Computed values

compound & space group & system & functional & remark & binding energy of interstitial He to the vacancy (positive if they attract, without zero-point energy) [eV] & binding energy of interstitial He to the vacancy (positive if they attract, with zero-point energy from r2SCAN) [eV] \\
\hline
cubic cobalt monoaluminide & Pm$\bar{3}$m, No. 221 & He trapped at a vacancy of Al, He coordination: 8 Co + 6 Al & RPBE on rescaled r2SCAN geometries & not checked against measurements; run without spin, though r2SCAN would give the crystal moments & 3.56 & 3.57 \\
WN & Pm-3m & He trapped at a vacancy of N, He next to 5 N & r2SCAN+rVV10 on rescaled r2SCAN geometries & not checked against measurements; a site further from the vacancy may bind it more & 0.04 & 0.05 \\